PBEsol on HSE06 bands + spin-orbit coupling predicts that SnGeSi₄ (I4̄m2, #119) (remark: doubtful) has an isotropic average of the electron mobility at room temperature of 712.6 cm2/V·s, an electron mobility (⊥ c, 300 K) of 1039 cm2/V·s, an average electron mobility in the strained plane at room temperature of 1039 cm2/V·s, a hole mobility μh at room temperature (averaged over directions) of 4797 cm2/V·s, a c-axis μp at room temperature of 4178 cm2/V·s and a hole drift mobility perpendicular to the plane of strain (T = 300 K) of 4178 cm2/V·s.
PBEsol on HSE06 bands + spin-orbit coupling gives CdMgO₂ (R3̄m, #166) (+2% (0001) biaxial strain) an isotropic average of the electron mobility at room temperature of 306.9 cm2/V·s, an average electron mobility in the strained plane at room temperature of 291.6 cm2/V·s and an electron mobility perpendicular to the strained plane at room temperature of 337.5 cm2/V·s.
PBEsol on HSE06 bands + spin-orbit coupling gives Ag₂CaTe₂ (P3̄m1, #164) an isotropic average of the electron mobility at room temperature of 455.3 cm2/V·s, an electron mobility (⊥ c, 300 K) of 411.6 cm2/V·s, a mobility of electrons parallel to the c axis at room temperature of 542.6 cm2/V·s, a hole mobility μh at room temperature (averaged over directions) of 107.8 cm2/V·s, a hole mobility in the ab plane at room temperature of 121.6 cm2/V·s and a c-axis μp at room temperature of 80.04 cm2/V·s.
PBEsol on HSE06 bands + spin-orbit coupling predicts that ZnCdMg₂O₄ (P4̄m2, #115) (+1% (001) biaxial strain) has an isotropic average of the electron mobility at room temperature of 159.0 cm2/V·s, an average electron mobility in the strained plane at room temperature of 157.2 cm2/V·s and an electron mobility perpendicular to the strained plane at room temperature of 162.6 cm2/V·s.
PBEsol on HSE06 bands + spin-orbit coupling gives ZrCaN₂ (R3̄m, #166) (+1% (0001) biaxial strain) (remark: doubtful) an isotropic average of the electron mobility at room temperature of 273.5 cm2/V·s, an average electron mobility in the strained plane at room temperature of 277.7 cm2/V·s, an electron mobility perpendicular to the strained plane at room temperature of 264.9 cm2/V·s, a hole mobility μh at room temperature (averaged over directions) of 143.8 cm2/V·s, a 300 K average hole mobility in the plane of the applied strain of 172.7 cm2/V·s and a hole drift mobility perpendicular to the plane of strain (T = 300 K) of 86.00 cm2/V·s.
PBEsol on HSE06 bands + spin-orbit coupling gives WSSe (P3̄m1, #164) (-2.4% (0001) biaxial strain) an isotropic average of the electron mobility at room temperature of 287.1 cm2/V·s, an average electron mobility in the strained plane at room temperature of 281.0 cm2/V·s, an electron mobility perpendicular to the strained plane at room temperature of 299.3 cm2/V·s, a hole mobility μh at room temperature (averaged over directions) of 191.1 cm2/V·s, a 300 K average hole mobility in the plane of the applied strain of 217.6 cm2/V·s and a hole drift mobility perpendicular to the plane of strain (T = 300 K) of 138.3 cm2/V·s.
PBEsol on HSE06 bands + spin-orbit coupling predicts that GaZn₂LiSe₄ (I4̄2m, #121) has an isotropic average of the electron mobility at room temperature of 453.2 cm2/V·s, an electron mobility (⊥ c, 300 K) of 458.9 cm2/V·s, a mobility of electrons parallel to the c axis at room temperature of 441.8 cm2/V·s, a hole mobility μh at room temperature (averaged over directions) of 54.13 cm2/V·s, a hole mobility in the ab plane at room temperature of 49.68 cm2/V·s and a c-axis μp at room temperature of 63.04 cm2/V·s.
PBEsol on HSE06 bands + spin-orbit coupling predicts that wurtzite boron monophosphide (P6₃mc, #186) (-0.8% [112̄0] uniaxial strain) (remark: doubtful) has an isotropic average of the electron mobility at room temperature of 3648 cm2/V·s, an electron mobility along the stress direction at room temperature of 2948 cm2/V·s, an average electron mobility perpendicular to the stress at room temperature of 3999 cm2/V·s, a hole mobility μh at room temperature (averaged over directions) of 2993 cm2/V·s and a μp (⊥ stress, avg., 300 K) of 2022 cm2/V·s. Measurements on unstrained BP (F-43m) find an electron mobility of 40 cm²/(V s) (300 K) and a hole mobility of 70 cm²/(V s) (300 K).
PBEsol on HSE06 bands + spin-orbit coupling gives calcium sulphide (P6₃/mmc, #194) (-0.5% [112̄0] uniaxial strain) an isotropic average of the electron mobility at room temperature of 52.17 cm2/V·s, an electron mobility along the stress direction at room temperature of 53.30 cm2/V·s and an average electron mobility perpendicular to the stress at room temperature of 51.60 cm2/V·s.
PBEsol on HSE06 bands + spin-orbit coupling gives MgHfN2 (R-3m) (at 7.5 GPa) an isotropic average of the electron mobility at room temperature of 334.8 cm2/V·s, an electron mobility (⊥ c, 300 K) of 338.0 cm2/V·s, a mobility of electrons parallel to the c axis at room temperature of 328.5 cm2/V·s, a hole mobility μh at room temperature (averaged over directions) of 92.57 cm2/V·s, a hole mobility in the ab plane at room temperature of 103.2 cm2/V·s and a c-axis μp at room temperature of 71.31 cm2/V·s.
PBEsol on HSE06 bands + spin-orbit coupling predicts that ZnMgO₂ (P4/mmm, #123) (+0.5% [110] uniaxial strain) has an isotropic average of the electron mobility at room temperature of 313.2 cm2/V·s, an electron mobility along the stress direction at room temperature of 310.6 cm2/V·s and an average electron mobility perpendicular to the stress at room temperature of 314.5 cm2/V·s.
PBEsol on HSE06 bands + spin-orbit coupling predicts that SnRhNb (F4̄3m, #216) (+0.75% [111] uniaxial strain) has an isotropic average of the electron mobility at room temperature of 697.2 cm2/V·s, an electron mobility along the stress direction at room temperature of 709.2 cm2/V·s and an average electron mobility perpendicular to the stress at room temperature of 691.2 cm2/V·s.
PBEsol on HSE06 bands + spin-orbit coupling predicts that w-indium(III) nitride (+1.8% shear deformation between [11̄00] and [112̄0]) has an isotropic average of the electron mobility at room temperature of 5586 cm2/V·s. In the lab, unstrained InN (wurtzite, P63mc) shows an electron mobility of 3200 cm²/(V s).
PBEsol on HSE06 bands + spin-orbit coupling gives Be₂CaAs₂ (P3̄m1, #164) an isotropic average of the electron mobility at room temperature of 79.71 cm2/V·s, an electron mobility (⊥ c, 300 K) of 114.9 cm2/V·s, a mobility of electrons parallel to the c axis at room temperature of 9.383 cm2/V·s, a hole mobility μh at room temperature (averaged over directions) of 370.1 cm2/V·s, a hole mobility in the ab plane at room temperature of 446.7 cm2/V·s and a c-axis μp at room temperature of 217.1 cm2/V·s.
PBEsol on HSE06 bands + spin-orbit coupling gives Al₂CS (P4̄m2, #115) (+6.75% shear deformation between [001] and [110]) an isotropic average of the electron mobility at room temperature of 734.6 cm2/V·s and a hole mobility μh at room temperature (averaged over directions) of 151.3 cm2/V·s.
PBEsol on HSE06 bands + spin-orbit coupling gives Al₃PSb₂ (P3m1, #156) (under 3 GPa) an isotropic average of the electron mobility at room temperature of 704.3 cm2/V·s, an electron mobility (⊥ c, 300 K) of 820.5 cm2/V·s, a mobility of electrons parallel to the c axis at room temperature of 472.1 cm2/V·s, a hole mobility μh at room temperature (averaged over directions) of 803.9 cm2/V·s, a hole mobility in the ab plane at room temperature of 1112 cm2/V·s and a c-axis μp at room temperature of 188.4 cm2/V·s.
PBEsol on HSE06 bands + spin-orbit coupling predicts that IrZrSb (F4̄3m, #216) has an isotropic average of the electron mobility at room temperature of 89.71 cm2/V·s, an average electron mobility in the strained plane at room temperature of 89.71 cm2/V·s, an electron mobility perpendicular to the strained plane at room temperature of 89.71 cm2/V·s, a hole mobility μh at room temperature (averaged over directions) of 181.7 cm2/V·s, a 300 K average hole mobility in the plane of the applied strain of 181.7 cm2/V·s and a hole drift mobility perpendicular to the plane of strain (T = 300 K) of 181.7 cm2/V·s.
PBEsol on HSE06 bands + spin-orbit coupling predicts that GaBNP (Pmc2₁, #26) has an isotropic average of the electron mobility at room temperature of 364.1 cm2/V·s and a hole mobility μh at room temperature (averaged over directions) of 187.7 cm2/V·s.
PBEsol on HSE06 bands + spin-orbit coupling predicts that AlInN₂ (R3̄m, #166) (+1.6% (112̄0) biaxial strain) has an isotropic average of the electron mobility at room temperature of 1105 cm2/V·s, an average electron mobility in the strained plane at room temperature of 1149 cm2/V·s, an electron mobility perpendicular to the strained plane at room temperature of 1016 cm2/V·s, a hole mobility μh at room temperature (averaged over directions) of 48.58 cm2/V·s, a 300 K average hole mobility in the plane of the applied strain of 52.04 cm2/V·s and a hole drift mobility perpendicular to the plane of strain (T = 300 K) of 41.67 cm2/V·s.
PBEsol on HSE06 bands + spin-orbit coupling gives AlGa₂NP₂ (I4̄m2, #119) (-2.4% (001) biaxial strain) an isotropic average of the electron mobility at room temperature of 1034 cm2/V·s, an average electron mobility in the strained plane at room temperature of 976.2 cm2/V·s, an electron mobility perpendicular to the strained plane at room temperature of 1149 cm2/V·s, a hole mobility μh at room temperature (averaged over directions) of 129.6 cm2/V·s, a 300 K average hole mobility in the plane of the applied strain of 152.9 cm2/V·s and a hole drift mobility perpendicular to the plane of strain (T = 300 K) of 83.03 cm2/V·s.
PBEsol on HSE06 bands + spin-orbit coupling gives CdSiN₂ (I4̄2d, #122) (-2.25% (001) biaxial strain) an isotropic average of the electron mobility at room temperature of 258.9 cm2/V·s, an average electron mobility in the strained plane at room temperature of 279.1 cm2/V·s, an electron mobility perpendicular to the strained plane at room temperature of 218.5 cm2/V·s, a hole mobility μh at room temperature (averaged over directions) of 42.58 cm2/V·s, a 300 K average hole mobility in the plane of the applied strain of 46.44 cm2/V·s and a hole drift mobility perpendicular to the plane of strain (T = 300 K) of 34.87 cm2/V·s.
PBEsol on HSE06 bands + spin-orbit coupling predicts that AlSc₃N₄ (R3̄m, #166) (-1% (0001) biaxial strain) has an isotropic average of the electron mobility at room temperature of 778.3 cm2/V·s, an average electron mobility in the strained plane at room temperature of 812.0 cm2/V·s, an electron mobility perpendicular to the strained plane at room temperature of 710.7 cm2/V·s, a hole mobility μh at room temperature (averaged over directions) of 416.8 cm2/V·s, a 300 K average hole mobility in the plane of the applied strain of 315.8 cm2/V·s and a hole drift mobility perpendicular to the plane of strain (T = 300 K) of 618.7 cm2/V·s.
PBEsol on HSE06 bands + spin-orbit coupling gives hexagonal yttrium oxide sulfide (P3̄m1, #164) an isotropic average of the electron mobility at room temperature of 50.04 cm2/V·s, an electron mobility (⊥ c, 300 K) of 53.52 cm2/V·s and a mobility of electrons parallel to the c axis at room temperature of 43.10 cm2/V·s.
PBEsol on HSE06 bands + spin-orbit coupling gives GaInS₂ (R3m, #160) an isotropic average of the electron mobility at room temperature of 518.6 cm2/V·s, an electron mobility (⊥ c, 300 K) of 511.0 cm2/V·s, a mobility of electrons parallel to the c axis at room temperature of 533.8 cm2/V·s, an average electron mobility in the strained plane at room temperature of 511.0 cm2/V·s, an electron mobility perpendicular to the strained plane at room temperature of 533.8 cm2/V·s and a hole mobility μh at room temperature (averaged over directions) of 65.12 cm2/V·s.
PBEsol on HSE06 bands + spin-orbit coupling gives AlGaSeS (P3m1, #156) (-1% (0001) biaxial strain) an isotropic average of the electron mobility at room temperature of 57.49 cm2/V·s, an average electron mobility in the strained plane at room temperature of 55.79 cm2/V·s, an electron mobility perpendicular to the strained plane at room temperature of 60.89 cm2/V·s, a hole mobility μh at room temperature (averaged over directions) of 46.27 cm2/V·s, a 300 K average hole mobility in the plane of the applied strain of 11.72 cm2/V·s and a hole drift mobility perpendicular to the plane of strain (T = 300 K) of 115.4 cm2/V·s.
PBEsol on HSE06 bands + spin-orbit coupling gives rhombohedral Al4C3 (R-3m) (-1.5% uniaxial strain along [1-100]) an isotropic average of the electron mobility at room temperature of 252.4 cm2/V·s, an electron mobility along the stress direction at room temperature of 177.8 cm2/V·s, an average electron mobility perpendicular to the stress at room temperature of 289.7 cm2/V·s, a hole mobility μh at room temperature (averaged over directions) of 55.87 cm2/V·s, a hole mobility along the stress direction at room temperature of 123.1 cm2/V·s and a μp (⊥ stress, avg., 300 K) of 22.26 cm2/V·s.
PBEsol on HSE06 bands + spin-orbit coupling predicts that KAu (Fm-3m) has an isotropic average of the electron mobility at room temperature of 65.06 cm2/V·s.
PBEsol on HSE06 bands + spin-orbit coupling predicts that AlGa₂P₂Sb (I4̄m2, #119) has an isotropic average of the electron mobility at room temperature of 2025 cm2/V·s, an electron mobility (⊥ c, 300 K) of 2140 cm2/V·s, a mobility of electrons parallel to the c axis at room temperature of 1794 cm2/V·s, a hole mobility μh at room temperature (averaged over directions) of 836.2 cm2/V·s, a hole mobility in the ab plane at room temperature of 1014 cm2/V·s and a c-axis μp at room temperature of 480.6 cm2/V·s.
PBEsol on HSE06 bands + spin-orbit coupling predicts that AlGaScN₃ (P3m1, #156) (+0.75% (0001) biaxial strain) has an isotropic average of the electron mobility at room temperature of 206.0 cm2/V·s, an average electron mobility in the strained plane at room temperature of 209.7 cm2/V·s, an electron mobility perpendicular to the strained plane at room temperature of 198.7 cm2/V·s, a hole mobility μh at room temperature (averaged over directions) of 103.6 cm2/V·s, a 300 K average hole mobility in the plane of the applied strain of 33.86 cm2/V·s and a hole drift mobility perpendicular to the plane of strain (T = 300 K) of 243.2 cm2/V·s.
PBEsol on HSE06 bands + spin-orbit coupling gives YScGaN3 (P3m1) an isotropic average of the electron mobility at room temperature of 285.9 cm2/V·s, an electron mobility (⊥ c, 300 K) of 284.7 cm2/V·s, a mobility of electrons parallel to the c axis at room temperature of 288.4 cm2/V·s, an electron mobility along the stress direction at room temperature of 284.7 cm2/V·s, an average electron mobility perpendicular to the stress at room temperature of 286.6 cm2/V·s and a hole mobility μh at room temperature (averaged over directions) of 139.6 cm2/V·s.
PBEsol on HSE06 bands + spin-orbit coupling predicts that BiCaNa (F4̄3m, #216) has an isotropic average of the electron mobility at room temperature of 828.8 cm2/V·s.
PBEsol on HSE06 bands + spin-orbit coupling gives BaS2 (I4/mcm) (remark: doubtful: the result may have an error that comes from the set-up or the analysis) an isotropic average of the electron mobility at room temperature of 26.57 cm2/V·s, an electron mobility (⊥ c, 300 K) of 19.11 cm2/V·s and a mobility of electrons parallel to the c axis at room temperature of 41.48 cm2/V·s.